Simulation summary

Formula, Space group, System, Theory, Remark, Result
elementary step Al(C2H5)2Br* + * → Al(C2H5)2* + Br* on Al3Ta(110) with Al termination, -, -, optB88-vdW//rev-vdW-DF2, the same calculation in rev-vdW-DF2 missed its lab check, forward activation barrier from the adsorbed reactant 0.39 eV; apparent activation energy relative to the gas-phase reactant -1.34 eV
"Si (001) (2×1 phase, H-capped elsewhere)", -, "band of the wag of GeH2 bonded to two Si (mixed with the twist of GeH2 bonded to two Si; one mode per cell) at the reacting site before the step Cl* + H* → HCl(g) (with one atom from each of two neighbouring top atoms that aren't dimerised (SiH-Cl and GeH-H); each site atom also has an outer H), A_cell = 2.4 nm²", DFT-PBEsol, not checked against measurements, "infrared intensity I⊥ (per cell, field perpendicular to the surface plane) 0.0 km/mol"
amorphous phase of InGaZnO4 (270 K/ps quench), -, "In atom (bonded to 5 O; 3.44 Å from the defect) at interstitial H (charge +1; as a hydroxyl; nearest metals Ga at 2.5 Å, Zn at 2.5 Å, Ga at 2.7 Å, Ga at 3.4 Å and In at 3.4 Å)", DFT-r2SCAN, "not checked against measurements; a learned potential made the glass; without the cell's charged background, about 0.2 eV higher per unit of positive charge; with the core hole its sign may differ", "In 1s binding energy shift in the initial-state approximation, relative to the In mean in the pristine film -0.16 eV; initial-state In 1s core-level binding energy shift relative to the same atom in the defect-free structure 0.03 eV"
amorphous hydrogenated carbon (a-C:H) containing 36 at.% hydrogen (C96H54 model), -, "one CO molecule, passing through the 21-membered carbon ring at one cell's bottleneck, centered 1.32 Å from the nearest atom of the glass before gas insertion, closest approach O to H 2.03 Å", r2SCAN+rVV10, "not checked against measurements; the glass is a bond-switching model; for the intact gas, which may also react with the glass", "permeation activation energy EP (maximum along the most favorable pathway through the glass, measured from the free gas) 1.17 eV; diffusion activation energy ED (maximum along the most favourable pathway through the glass, measured from the most stable site) 1.57 eV; zero-point energy correction to the permeation barrier 0.05 eV"
a-SiO2 (4.1 Si-CH3/nm²), -, "etch step (*O)3Si(CH3) + HF(g) + NH3(g) → (*O)3SiF + CH4(g) + NH3(g) (HF replacing CH3, with NH3 as the proton's relay), scission of the 1.84 Å bond at the Si with starting bonds Si-O 1.61, 1.64, 1.66 Å and Si-C 1.84 Å, in-plane cell area 1.45 nm²", HSE06-D3(BJ)//r2SCAN+rVV10 with a ωB97M-V cluster correction, r2SCAN+rVV10 missed its lab check on barriers; a higher saddle may lie on the way; may include the release of crowding strain; one patch of a glass that a learned potential made; one site of one small amorphous model; the saddle covers only a later part of the step, Ea (from the adsorbed state) 1.85 eV; energy of the transition state with respect to the infinitely separated reactants 0.78 eV
bond scission of adsorbed CCCH2O that gives CH2CC* and O* on copper (111), -, -, optB88-vdW//rev-vdW-DF2, the same calculation in rev-vdW-DF2 missed its lab check, forward activation barrier from the adsorbed reactant 0.76 eV
"stepped 4H-SiC(0001) surface with bilayer steps, H-terminated except at the reaction site", -, "reaction SiH2(g) → SiH2* (addition to dangling bonds; the Si atom bridges the two sites) at two neighbouring atoms of a step's edge (bare C and bare C), lateral cell area of 2.62 nm²", r2SCAN+rVV10, a structure isn't fully relaxed; one of the step's bonds has already formed, ΔZPE_ads before reaction 0.21 eV
the aqueous cleavage of the Si-N bond of Si(OH)2-NH in the ring Si(OH)2NH(SiH2NH)2 (a cluster model of silicon nitride) by HF, -, "3 further explicit waters, etchant at 1 mol/L, associative path", r2SCAN-D4/SMD//B3LYP-D4, this method missed its lab check; ωB97M-V's Si-N barriers are far below those from measured etch rates, Δ‡G at 25 °C (greatest increase from the reactants or any preceding local minimum) 36.0 kJ/mol; log10 of the per-bond transition state theory rate in s⁻¹ at 25 °C in 1 M etchant 6.5
the gas-phase dissociation Mo(NtBu)Cl2 → MoCl2 + NtBu, -, -, PBE0-D3(BJ)//ωB97X-D3(BJ), not checked against measurements, 0 K bond dissociation energy 4.78 eV
gas-phase reaction Zn(C2H5)I → ZnHI + C2H4, -, -, transition-state theory on PBE0-D3(BJ) with Lindemann falloff, the same calculation in ωB97M-V missed its lab check on main-group rates, log₁₀ of the unimolecular rate constant k_uni (s⁻¹) at 300 °C in 100 Pa of N2 -5.9
amorphous HfO2 with 6.7 OH per nm², -, "reaction [C4H10N]* + HfCl4 → Cl* + [C4H10N]HfCl3 at a full inhibitor layer of butylamine (bound by BuNH2 + OH* → C4H10N* + H2O; 4.2 per nm²), 1.19 nm² cell", optB88-vdW//r2SCAN+rVV10, not checked against measurements; one patch of a glass that a learned potential made, energy of the transition state with respect to the separated reactants -0.08 eV; activation barrier relative to the adsorbed state 0.68 eV; energy of the adsorbed products relative to the separated reactants -0.41 eV; ΔE_rxn (separated reactants → separated products) 0.38 eV
gaseous VOCl2, -, name: dichlorooxovanadium, binary-encounter-Bethe (BEB) theory on Hartree-Fock orbitals with an ωB97M-V threshold, not checked against measurements; its ionization threshold is unsure; Hartree-Fock's electronic state may differ from DFT's, total electron ionization cross section at 100 eV 9.82 Å²; total electron ionization cross section at 200 eV 8.01 Å²; total electron ionization cross section at 500 eV 4.83 Å²; total electron ionization cross section at 1000 eV 2.96 Å²
indium–lanthanum neutral-atom pair in isolation, -, "classical trajectories on the repulsive branch of the lowest potential curve found, at the stated c.m. energy", scalar-relativistic Hartree-Fock, not checked against measurements, momentum-transport cross section for collisions at 100 eV 6.03 Å²; momentum-transport cross section for collisions at 300 eV 3.73 Å²; momentum-transport cross section for collisions at 1000 eV 2.11 Å²; momentum-transport cross section for collisions at 3000 eV 1.13 Å²
In substituting for one Ir atom in the first layer of the Ir(100) surface, -, -, RPBE on rescaled rev-vdW-DF2 geometries, "the same calculation in rev-vdW-DF2 missed its lab check on pure metals; the real surface reconstructs, unlike this one", "substitutional incorporation energy (In source: gaseous InH3 minus 3/2 H2, Ir sink: crystalline Ir) -3.10 eV; segregation energy ΔE_seg referenced to a like site 3.8 Å beneath the surface (negative values favour this site) -2.11 eV"
surface reaction CH3NH(ads) → CH2NH(ads) + H(ads) on the Mo/N-terminated (001) plane of β-Mo2N, -, -, rev-vdW-DF2, not checked against measurements, "surface reaction energy ΔE, each adsorbate in its own cell -0.42 eV"
bare (110) face of tungsten, -, "reaction SiH3(NiPr2) → SiH2(NiPr2)* + H* (SiH3(NiPr2) = (diisopropylamino)silane), slab cell with a surface area of 1.13 nm²", optB88-vdW//r2SCAN+rVV10, not checked against measurements; other bonds change too, energy of the adsorbed products relative to the separated reactants -3.32 eV
"fully oxygen-covered TiN(111), with the O adatoms extending the N sublattice and a third of them carrying H", -, "Al atom (bonded to 3 C, and to O of the surface) of intact adsorbed AlEt3, areal coverage of 1.08 per square nanometer", RPBE ΔSCF on r2SCAN+rVV10 geometries, not checked against measurements; an idealized termination, "core-level Al 2p3/2 binding-energy shift (relative to Al bonded to 3 C in gaseous AlEt3, after adding the adsorbate-free surface's work function) -2.88 eV"
petříčekite (CuSe2), -, "r²SCAN geometry, c < a < b setting", DFT-r2SCAN, -, Sharvin conductance per unit area through the (111) plane 0.563 ×10¹⁵ S/m²
Zn diffusion along the Σ5 (210)[001] symmetric tilt grain boundary in fcc Al, -, -, RPBE, the same calculation in r2SCAN missed its lab check, Zn–V pair migration energy along [001] (Al sites) 0.41 eV; Zn–V pair migration energy along [1-20] (Al sites) 0.43 eV; migration activation energy Em of interstitial(cy) Zn parallel to [001] 0.39 eV; migration activation energy Em of interstitial(cy) Zn parallel to [1-20] 0.64 eV
bare anatase TiO2(101), -, "ordered monolayer of the phosphonic acid C2H7O3P (R-PO(OH)2 → RPO3H* + H*, R = ethyl, H* on a surface anion), 2.58 molecules per nm², 1 per cell", r2SCAN+rVV10 on rev-vdW-DF2 geometries, not checked against measurements, "average reaction energy per adsorbate (uncoated surface and gas as reference, negative = favourable) -2.63 eV"
bond scission of adsorbed CH3N(CH3)CH2CHN(CH3)CH3 that gives CH3N(CH3)CH2CN(CH3)CH3* and H* on nickel (111), -, -, rev-vdW-DF2, -, r(C···H) of the scissile bond in the transition structure 1.68 Å; modulus of the imaginary harmonic frequency of the transition structure on a rigid slab 840 cm⁻¹; net charge on the adsorbate at the saddle point (Bader partitioning) -0.26 e; change in forward activation energy on including zero-point energy -0.16 eV
"amorphous Si3N4, surface groups: 4.3 NH2/nm² + 4.3 NH/nm²", -, "bis(ethylcyclopentadienyl)ruthenium adsorbed on a full inhibitor layer of CF3COOH (bound by CF3COOH + NH2* → C2O2F3* + NH3; 3.4 per nm²), less one molecule per cell,, slab cell with a surface area of 1.16 nm²", transition-state theory on r2SCAN+rVV10, not checked against measurements; one patch of a glass that a learned potential made; the slab has a lower form; with estimated vibrations, Arrhenius activation energy for molecular desorption (250 °C) 0.80 eV; log10(A_des / s⁻¹) for molecular desorption at 250 °C 18.2; log10 of the molecular desorption rate constant in s⁻¹ at 150 °C 8.7; log10 of the molecular desorption rate constant in s⁻¹ at 250 °C 10.6; log10 of the molecular desorption rate constant in s⁻¹ at 350 °C 11.8
gaseous [HfPh4]2, -, -, PBE0-D3(BJ), -, "shortest Hf-C distance, centre to ligand 2.212 Å; longest Hf-C bond length, centre to ligand 2.498 Å; intrinsic atomic orbital (IAO) charge of the central Hf atom 1.34 e; QTAIM atomic charge q(Hf) at the central atom 2.31 e; distance between the two central atoms 3.339 Å"
CuAu-ordered Ga0.5Al0.5As, P-4m2, "Mn atom occupying a Ga lattice site, alloy with ordered site occupancies, growth conditions best suited to forming the defect, μ_Mn − μ_Mn(elemental) = -0.51 eV, μ_Ga − μ_Ga(elemental) = -0.39 eV", r2SCAN with HSE06 band edges, not checked against measurements, "defect formation energy ΔHD,q (q = 0, EF = EV) 1.21 eV; defect formation energy ΔHD,q (q = -1, EF = EV) 1.49 eV; midgap formation energy 0.56 eV"